Relaxed structures from a DFT study of interstitial F at the Frank partial of vacancy type in Si (Fd-3m)

They can include metastable forms and reference structures, such as a clean host or a free molecule. Learned potentials proposed many of the starting structures, and made any amorphous part.

The defect in the dipole's cell (FSi616, charge -1), relaxed in r2SCAN:
617
Lattice="21.269 -20.057 -2.2998 19.0102 20.057 1.6686 0 0 15.3992" pbc="T T T"
Si 31.87 -7.048 -0.555
Si 34.038 -6.035 -0.585
Si 34.059 -3.642 -0.608
Si 29.592 -3.134 -0.602
Si 36.288 -2.779 -0.617
Si 23.001 -13.391 -0.359
Si 23.037 -11.04 -0.363
Si 29.719 -10.606 -0.444
Si 25.266 -10.173 -0.392
Si 25.306 -7.814 -0.393
Si 20.75 -7.3 -0.355
Si 27.494 -6.81 -0.431
Si 20.742 -4.992 -0.35
Si 27.529 -4.431 -0.42
Si 22.949 -4.225 -0.359
Si 18.601 -1.135 -0.365
Si 18.443 -17.273 -0.336
Si 20.715 -16.523 -0.344
Si 20.745 -14.174 -0.339
Si 16.19 -13.317 -0.301
Si 16.205 -10.955 -0.293
Si 18.489 -10.339 -0.327
Si 18.507 -8.02 -0.334
Si 14.022 -6.88 -0.292
Si 14.039 -4.546 -0.327
Si 16.346 -4.168 -0.342
Si 22.792 -1.943 -0.283
Si 11.763 -9.715 -0.197
Si 11.732 -7.328 -0.164
Si 24.91 -1.111 -0.232
Si 7.36 -6.055 -0.084
Si 24.711 1.145 -0.147
Si 7.393 -3.639 -0.041
Si 9.662 -2.888 -0.045
Si 2.818 -0.386 0.045
Si 7.308 0.433 0.133
Si 9.543 -0.353 0.245
Si 30.732 0.37 1.113
F 27.819 1.134 1.06
Si 32.966 -0.433 1.216
Si 30.757 -3.899 1.319
Si 32.926 -2.865 1.316
Si 13.179 -1.367 1.278
Si 39.705 -0.379 1.307
Si 37.461 0.401 1.286
Si 30.728 -6.321 1.37
Si 15.457 -1.135 1.435
Si 30.63 2.916 1.373
Si 32.896 3.666 1.365
Si 32.925 6.082 1.406
Si 26.369 -13.269 1.539
Si 26.406 -10.895 1.527
Si 28.58 -9.89 1.487
Si 28.631 -7.504 1.482
Si 24.143 -7.155 1.543
Si 26.337 -3.897 1.537
Si 15.42 1.131 1.531
Si 28.557 7.355 1.484
Si 28.523 9.743 1.516
Si 21.863 -17.289 1.579
Si 24.119 -16.497 1.571
Si 17.323 -14.12 1.615
Si 24.144 -14.136 1.563
Si 19.601 -13.422 1.591
Si 19.631 -11.083 1.592
Si 21.888 -10.322 1.567
Si 15.113 -10.093 1.64
Si 21.911 -7.989 1.566
Si 15.112 -7.748 1.627
Si 17.404 -7.241 1.593
Si 17.426 -4.942 1.583
Si 24.138 -4.827 1.558
Si 19.647 -4.228 1.578
Si 12.967 -3.655 1.596
Si 19.62 -1.921 1.566
Si 21.768 -1.153 1.629
Si 17.527 1.954 1.603
Si 23.937 4.203 1.646
Si 26.243 4.569 1.622
Si 26.268 6.906 1.601
Si 21.777 8.042 1.648
Si 21.795 10.361 1.645
Si 24.078 10.981 1.61
Si 24.095 13.342 1.623
Si 12.839 -10.645 1.711
Si 26.09 -1.608 1.712
Si 21.701 1.149 1.683
Si 17.344 4.234 1.676
Si 12.757 4.431 1.739
Si 19.546 5.01 1.664
Si 19.537 7.317 1.671
Si 14.975 7.818 1.713
Si 15.012 10.178 1.715
Si 17.242 11.049 1.684
Si 17.278 13.401 1.683
Si 19.534 14.188 1.662
Si 19.566 16.538 1.67
Si 21.838 17.288 1.662
Si 8.416 -6.999 1.825
Si 10.661 -6.371 1.786
Si 10.662 -3.953 1.837
Si 23.839 1.937 1.806
Si 12.786 6.809 1.754
Si 10.557 10.607 1.768
Si 3.977 -3.555 1.911
Si 6.247 -2.807 1.901
Si 3.992 2.791 1.946
Si 10.682 3.144 1.934
Si 6.224 3.65 1.937
Si 6.239 6.041 1.911
Si 8.41 7.049 1.879
Si 6.192 -0.396 2.032
Si 3.956 0.401 1.982
Si 10.559 0.678 2.227
Si 27.75 -0.098 2.412
Si 29.863 -0.753 3.05
Si 12.6 -0.119 3.144
Si 34.062 -3.645 3.245
Si 36.291 -2.78 3.232
Si 36.326 -0.388 3.198
Si 34.091 0.411 3.157
Si 31.869 -7.046 3.298
Si 34.039 -6.037 3.266
Si 29.644 -3.199 3.267
Si 34.037 2.826 3.275
Si 36.306 3.574 3.264
Si 29.64 3.977 3.335
Si 31.872 7.024 3.347
Si 29.719 -10.606 3.405
Si 27.496 -6.815 3.423
Si 27.541 -4.438 3.443
Si 16.457 -1.898 3.379
Si 29.627 6.397 3.386
Si 18.444 -17.272 3.515
Si 20.715 -16.524 3.506
Si 20.746 -14.175 3.511
Si 23.001 -13.392 3.491
Si 16.191 -13.318 3.549
Si 23.037 -11.041 3.487
Si 18.488 -10.34 3.523
Si 25.266 -10.176 3.459
Si 18.506 -8.021 3.515
Si 25.308 -7.818 3.46
Si 20.749 -7.302 3.495
Si 20.74 -4.995 3.5
Si 14.038 -4.546 3.522
Si 16.346 -4.168 3.507
Si 22.946 -4.227 3.493
Si 18.601 -1.136 3.481
Si 18.534 1.165 3.53
Si 14.211 1.59 3.451
Si 27.337 3.67 3.546
Si 25.173 7.773 3.531
Si 25.173 10.118 3.525
Si 27.447 10.671 3.459
Si 16.205 -10.956 3.557
Si 14.022 -6.88 3.558
Si 22.77 -1.947 3.557
Si 24.881 -1.118 3.641
Si 20.675 1.937 3.593
Si 13.957 3.876 3.639
Si 20.643 4.244 3.583
Si 16.147 4.828 3.611
Si 22.861 4.967 3.578
Si 16.143 7.156 3.629
Si 22.882 7.265 3.569
Si 18.372 8 3.601
Si 18.394 10.333 3.604
Si 13.871 10.899 3.646
Si 20.649 11.1 3.576
Si 13.908 13.275 3.637
Si 20.68 13.439 3.581
Si 16.134 14.145 3.612
Si 22.958 14.14 3.556
Si 16.162 16.507 3.606
Si 18.417 17.302 3.598
Si 11.762 -9.715 3.653
Si 11.731 -7.328 3.686
Si 24.837 1.148 3.743
Si 11.649 7.504 3.691
Si 11.695 9.892 3.687
Si 7.36 -6.055 3.765
Si 7.393 -3.639 3.809
Si 9.661 -2.888 3.804
Si 9.552 6.317 3.802
Si 2.818 -0.385 3.894
Si 0.574 0.392 3.871
Si 7.359 2.866 3.865
Si 9.536 3.89 3.852
Si 7.306 0.433 3.982
Si 27.103 1.402 4.021
Si 9.542 -0.353 4.094
Si 30.8 0.361 4.987
Si 13.178 -1.367 5.126
Si 33.02 -0.427 5.077
Si 37.463 0.401 5.136
Si 30.736 -6.332 5.235
Si 30.776 -3.916 5.201
Si 32.938 -2.862 5.173
Si 39.707 -0.378 5.157
Si 30.636 2.907 5.222
Si 32.901 3.662 5.218
Si 28.582 -9.893 5.338
Si 28.634 -7.508 5.336
Si 15.457 -1.134 5.283
Si 32.927 6.079 5.256
Si 28.555 7.354 5.333
Si 21.863 -17.29 5.429
Si 24.119 -16.497 5.422
Si 24.144 -14.136 5.413
Si 19.602 -13.422 5.441
Si 26.37 -13.27 5.389
Si 19.632 -11.083 5.442
Si 26.407 -10.896 5.378
Si 21.888 -10.321 5.417
Si 21.911 -7.988 5.416
Si 17.403 -7.242 5.443
Si 24.141 -7.152 5.392
Si 17.423 -4.944 5.432
Si 24.141 -4.823 5.408
Si 19.644 -4.23 5.427
Si 26.334 -3.878 5.386
Si 12.967 -3.655 5.445
Si 19.615 -1.923 5.415
Si 15.419 1.131 5.38
Si 26.266 6.901 5.447
Si 28.523 9.742 5.366
Si 17.325 -14.119 5.466
Si 15.113 -10.094 5.489
Si 15.111 -7.749 5.477
Si 21.76 -1.153 5.477
Si 21.683 1.147 5.527
Si 17.527 1.954 5.451
Si 17.344 4.233 5.525
Si 23.943 4.188 5.498
Si 26.25 4.564 5.47
Si 19.546 5.009 5.512
Si 19.536 7.317 5.52
Si 21.777 8.042 5.497
Si 21.795 10.361 5.494
Si 17.241 11.05 5.533
Si 24.078 10.98 5.457
Si 24.095 13.341 5.471
Si 17.278 13.402 5.533
Si 19.533 14.189 5.511
Si 19.566 16.538 5.519
Si 21.837 17.29 5.51
Si 12.838 -10.646 5.56
Si 10.66 -6.37 5.635
Si 26.084 -1.591 5.575
Si 23.82 1.919 5.633
Si 12.756 4.432 5.588
Si 12.786 6.81 5.603
Si 14.974 7.819 5.562
Si 15.012 10.179 5.565
Si 10.557 10.608 5.619
Si 8.415 -6.998 5.674
Si 10.662 -3.952 5.686
Si 8.41 7.049 5.729
Si 3.977 -3.553 5.759
Si 6.247 -2.807 5.75
Si 3.956 0.4 5.832
Si 3.992 2.791 5.796
Si 10.683 3.145 5.783
Si 6.224 3.65 5.787
Si 6.239 6.041 5.761
Si 6.192 -0.396 5.882
Si 27.697 0.106 5.941
Si 10.559 0.677 6.076
Si 29.75 -0.679 6.822
Si 12.599 -0.121 6.994
Si 34.116 0.414 7.019
Si 34.043 -6.037 7.118
Si 34.068 -3.645 7.1
Si 29.61 -3.149 7.099
Si 36.296 -2.78 7.086
Si 36.342 -0.388 7.058
Si 34.043 2.826 7.127
Si 36.31 3.575 7.116
Si 31.876 -7.055 7.156
Si 16.453 -1.899 7.229
Si 29.628 3.974 7.181
Si 29.626 6.395 7.232
Si 31.87 7.023 7.196
Si 23.002 -13.39 7.341
Si 23.038 -11.039 7.337
Si 29.72 -10.608 7.257
Si 25.267 -10.173 7.308
Si 25.308 -7.814 7.309
Si 20.747 -7.303 7.345
Si 27.496 -6.81 7.271
Si 20.739 -4.996 7.349
Si 27.535 -4.432 7.286
Si 22.942 -4.225 7.34
Si 18.597 -1.135 7.329
Si 14.208 1.589 7.298
Si 27.446 10.672 7.307
Si 18.446 -17.272 7.366
Si 20.717 -16.523 7.357
Si 20.747 -14.174 7.362
Si 16.189 -13.318 7.398
Si 16.204 -10.956 7.406
Si 18.488 -10.341 7.372
Si 18.505 -8.022 7.365
Si 14.021 -6.88 7.407
Si 14.038 -4.546 7.372
Si 16.345 -4.169 7.357
Si 22.756 -1.945 7.41
Si 18.529 1.165 7.38
Si 20.67 1.937 7.44
Si 27.323 3.674 7.4
Si 20.642 4.244 7.432
Si 22.86 4.965 7.422
Si 22.881 7.263 7.416
Si 25.171 7.774 7.375
Si 18.37 8.001 7.449
Si 25.172 10.119 7.371
Si 20.648 11.102 7.424
Si 20.68 13.44 7.43
Si 22.957 14.143 7.403
Si 18.418 17.302 7.448
Si 11.762 -9.714 7.502
Si 11.731 -7.327 7.535
Si 24.861 -1.117 7.482
Si 13.956 3.876 7.487
Si 16.146 4.828 7.459
Si 16.142 7.156 7.478
Si 11.65 7.504 7.541
Si 11.695 9.892 7.538
Si 18.393 10.334 7.452
Si 13.871 10.899 7.496
Si 13.91 13.274 7.488
Si 16.135 14.145 7.462
Si 16.163 16.507 7.457
Si 7.36 -6.053 7.615
Si 24.825 1.149 7.574
Si 7.393 -3.638 7.659
Si 9.662 -2.887 7.654
Si 2.818 -0.386 7.745
Si 0.573 0.392 7.723
Si 7.36 2.866 7.715
Si 9.536 3.891 7.702
Si 9.552 6.318 7.652
Si 7.306 0.433 7.832
Si 27.1 1.391 7.76
Si 9.543 -0.353 7.944
Si 30.753 0.369 8.796
Si 32.986 -0.422 8.907
Si 30.756 -3.888 9.031
Si 32.927 -2.856 9.016
Si 13.181 -1.366 8.978
Si 39.711 -0.379 9.012
Si 37.47 0.402 8.994
Si 30.73 -6.314 9.076
Si 15.46 -1.135 9.136
Si 30.628 2.909 9.066
Si 32.895 3.662 9.065
Si 32.925 6.079 9.105
Si 26.37 -13.268 9.239
Si 26.407 -10.894 9.228
Si 28.582 -9.889 9.187
Si 28.634 -7.503 9.183
Si 24.14 -7.149 9.24
Si 26.33 -3.871 9.23
Si 15.414 1.131 9.228
Si 28.554 7.357 9.179
Si 28.523 9.743 9.215
Si 21.863 -17.289 9.28
Si 24.119 -16.496 9.272
Si 17.323 -14.12 9.315
Si 24.144 -14.135 9.263
Si 19.601 -13.422 9.291
Si 19.631 -11.083 9.292
Si 21.887 -10.321 9.266
Si 15.113 -10.093 9.339
Si 21.91 -7.988 9.265
Si 15.111 -7.749 9.327
Si 17.402 -7.242 9.293
Si 17.423 -4.944 9.282
Si 24.139 -4.82 9.254
Si 19.643 -4.229 9.277
Si 12.967 -3.654 9.295
Si 19.605 -1.923 9.266
Si 21.746 -1.152 9.327
Si 17.519 1.955 9.297
Si 23.938 4.19 9.347
Si 26.243 4.579 9.312
Si 26.263 6.913 9.293
Si 21.774 8.045 9.343
Si 21.794 10.363 9.342
Si 24.075 10.99 9.299
Si 24.093 13.348 9.317
Si 12.839 -10.644 9.409
Si 26.08 -1.582 9.403
Si 21.681 1.148 9.373
Si 17.341 4.234 9.373
Si 12.757 4.431 9.438
Si 19.542 5.011 9.358
Si 19.534 7.318 9.368
Si 14.975 7.818 9.412
Si 15.012 10.178 9.415
Si 17.241 11.049 9.384
Si 17.278 13.401 9.383
Si 19.534 14.189 9.361
Si 19.566 16.538 9.37
Si 21.838 17.288 9.361
Si 8.417 -6.996 9.523
Si 10.662 -6.368 9.485
Si 10.663 -3.952 9.536
Si 23.819 1.921 9.47
Si 12.786 6.809 9.454
Si 10.559 10.602 9.473
Si 3.978 -3.555 9.611
Si 6.247 -2.807 9.601
Si 3.992 2.791 9.646
Si 10.683 3.145 9.633
Si 6.224 3.649 9.637
Si 6.239 6.04 9.612
Si 8.411 7.048 9.579
Si 6.192 -0.396 9.732
Si 27.696 0.123 9.7
Si 3.955 0.4 9.682
Si 10.56 0.678 9.926
Si 29.727 -0.668 10.655
Si 12.601 -0.119 10.845
Si 34.058 -3.64 10.945
Si 29.601 -3.138 10.944
Si 36.289 -2.779 10.934
Si 36.324 -0.387 10.903
Si 34.089 0.413 10.858
Si 31.868 -7.042 11.001
Si 34.039 -6.034 10.966
Si 34.037 2.826 10.975
Si 36.306 3.574 10.965
Si 29.628 3.983 11.025
Si 31.87 7.026 11.045
Si 29.719 -10.605 11.106
Si 27.495 -6.808 11.118
Si 27.533 -4.429 11.128
Si 16.457 -1.898 11.083
Si 29.625 6.401 11.081
Si 18.443 -17.272 11.215
Si 20.715 -16.523 11.207
Si 20.745 -14.174 11.211
Si 23.001 -13.39 11.191
Si 16.189 -13.318 11.248
Si 23.037 -11.039 11.186
Si 18.487 -10.341 11.222
Si 25.266 -10.172 11.157
Si 18.505 -8.022 11.215
Si 25.307 -7.813 11.157
Si 20.747 -7.303 11.194
Si 20.738 -4.995 11.198
Si 14.039 -4.545 11.222
Si 16.346 -4.168 11.207
Si 22.942 -4.224 11.188
Si 18.602 -1.136 11.187
Si 18.517 1.165 11.226
Si 14.212 1.589 11.152
Si 27.32 3.694 11.232
Si 25.161 7.805 11.206
Si 25.167 10.14 11.214
Si 27.447 10.675 11.156
Si 16.204 -10.956 11.256
Si 14.023 -6.879 11.257
Si 22.752 -1.944 11.254
Si 24.856 -1.118 11.313
Si 20.654 1.94 11.277
Si 13.957 3.875 11.338
Si 20.635 4.247 11.28
Si 16.147 4.827 11.311
Si 22.851 4.971 11.266
Si 16.143 7.156 11.329
Si 22.877 7.27 11.263
Si 18.372 8 11.301
Si 18.394 10.333 11.303
Si 13.872 10.898 11.348
Si 20.649 11.101 11.274
Si 13.911 13.274 11.34
Si 20.68 13.44 11.28
Si 16.136 14.144 11.313
Si 22.958 14.14 11.255
Si 16.165 16.506 11.31
Si 18.42 17.302 11.3
Si 11.764 -9.71 11.351
Si 11.732 -7.325 11.385
Si 24.819 1.148 11.409
Si 11.651 7.502 11.393
Si 11.697 9.89 11.391
Si 7.36 -6.055 11.465
Si 7.393 -3.639 11.509
Si 9.662 -2.888 11.503
Si 27.095 1.403 11.522
Si 9.552 6.317 11.503
Si 2.819 -0.386 11.598
Si 0.575 0.392 11.576
Si 7.36 2.866 11.565
Si 9.537 3.89 11.552
Si 7.307 0.433 11.682
Si 9.543 -0.352 11.794
Si 30.733 0.371 12.643
Si 13.179 -1.367 12.828
Si 32.971 -0.421 12.756
Si 37.455 0.401 12.841
Si 30.726 -6.308 12.926
Si 30.746 -3.88 12.879
Si 32.921 -2.855 12.866
Si 39.702 -0.378 12.861
Si 30.623 2.912 12.91
Si 32.893 3.662 12.914
Si 28.581 -9.888 13.037
Si 28.632 -7.501 13.031
Si 15.457 -1.134 12.986
Si 32.924 6.08 12.953
Si 28.556 7.361 13.029
Si 21.863 -17.289 13.128
Si 24.119 -16.496 13.121
Si 24.144 -14.135 13.113
Si 19.6 -13.422 13.14
Si 26.37 -13.268 13.089
Si 19.631 -11.083 13.142
Si 26.406 -10.894 13.077
Si 21.887 -10.321 13.116
Si 21.91 -7.987 13.114
Si 17.404 -7.241 13.143
Si 24.141 -7.15 13.089
Si 17.425 -4.943 13.133
Si 24.139 -4.821 13.102
Si 19.646 -4.228 13.127
Si 26.331 -3.876 13.076
Si 12.967 -3.655 13.146
Si 19.622 -1.922 13.123
Si 15.421 1.132 13.083
Si 26.218 4.654 13.103
Si 26.252 6.969 13.12
Si 28.526 9.748 13.066
Si 17.322 -14.12 13.165
Si 15.114 -10.092 13.189
Si 15.112 -7.748 13.177
Si 26.08 -1.585 13.227
Si 21.769 -1.153 13.186
Si 21.655 1.149 13.209
Si 17.529 1.954 13.156
Si 17.343 4.233 13.226
Si 23.929 4.203 13.192
Si 19.544 5.01 13.212
Si 19.536 7.317 13.221
Si 21.776 8.044 13.195
Si 21.794 10.363 13.194
Si 17.242 11.049 13.234
Si 24.077 10.982 13.158
Si 24.095 13.343 13.172
Si 17.28 13.401 13.234
Si 19.535 14.188 13.212
Si 19.567 16.537 13.221
Si 21.838 17.288 13.212
Si 12.839 -10.642 13.259
Si 10.661 -6.37 13.336
Si 23.784 1.932 13.285
Si 12.758 4.43 13.289
Si 12.787 6.808 13.304
Si 14.976 7.818 13.263
Si 15.014 10.177 13.266
Si 10.557 10.61 13.321
Si 8.416 -6.997 13.374
Si 10.663 -3.952 13.387
Si 27.706 0.112 13.45
Si 8.411 7.049 13.429
Si 3.978 -3.555 13.461
Si 6.248 -2.808 13.451
Si 3.957 0.4 13.533
Si 3.993 2.791 13.496
Si 10.683 3.145 13.484
Si 6.225 3.65 13.487
Si 6.24 6.042 13.462
Si 6.193 -0.396 13.582
Si 10.559 0.678 13.776
Si 29.709 -0.652 14.521
Si 12.6 -0.119 14.695
Si 34.074 0.413 14.71
Si 36.314 -0.387 14.755
Si 34.034 2.827 14.824
Si 36.304 3.574 14.814
Si 16.456 -1.898 14.931
Si 29.636 3.979 14.876
Si 29.629 6.402 14.934
Si 31.873 7.028 14.894
Si 14.211 1.589 15.002
Si 26.898 1.603 14.981
Si 27.301 3.84 15.016
Si 27.447 10.673 15.008
Si 18.538 1.166 15.085
Si 20.682 1.937 15.146
Si 20.639 4.244 15.133
Si 22.855 4.971 15.12
Si 22.88 7.269 15.117
Si 25.171 7.779 15.081
Si 25.171 10.122 15.077
Si 20.65 11.1 15.126
Si 20.681 13.439 15.131
Si 22.959 14.14 15.106
Si 18.417 17.302 15.149
Si 13.957 3.875 15.189
Si 16.147 4.827 15.162
Si 16.143 7.156 15.179
Si 11.65 7.503 15.241
Si 18.372 8 15.151
Si 11.696 9.891 15.237
Si 18.394 10.333 15.154
Si 13.872 10.899 15.196
Si 13.909 13.275 15.187
Si 16.135 14.145 15.162
Si 16.162 16.507 15.157
Si 0.574 0.392 15.422
Si 7.36 2.866 15.415
Si 9.536 3.891 15.402
Si 9.552 6.318 15.352
